Computed values

DFT-LDA predicts that TaTiIr2Rh2Zn2 (P-4m2) (1 + 1 superlattice) (remark: doubtful: the average over energy may be far from the value at the Fermi level itself, and can even change the other way) has an electronic DOS in a window of about ±0.4 eV centered on the Fermi energy of 0.317 states/eV per atom.
PET-OMAD-S (machine-learned potential) gives IrGaSi (P2/m) (1/1 superlattice) a volume per atom of 14.6 Å³/atom.